Computed values

Calculations on RbSrMgBr₅ in C2/c, no. 15 with HSE yield a calculated direct gap Eg^dir of 5.49 eV, a bandgap calculated with spin–orbit coupling (SOC) of 5.37 eV and a calculated min. direct gap (incl. SOC) of 5.37 eV.
Calculations on CsRa₂BiO₅ in Immm, no. 71 with HSE yield a calculated direct gap Eg^dir of 2.68 eV, a bandgap calculated with spin–orbit coupling (SOC) of 2.56 eV and a calculated min. direct gap (incl. SOC) of 2.66 eV.
Calculations on YMoO₃ in Pnma, no. 62 with HSE yield a calculated direct gap Eg^dir of 2.86 eV.
With r²SCAN, we obtain for RbRhIO₆ in P312, no. 149 a calculated direct gap Eg^dir of 0.48 eV and a bandgap calculated with spin–orbit coupling (SOC) of 0.40 eV.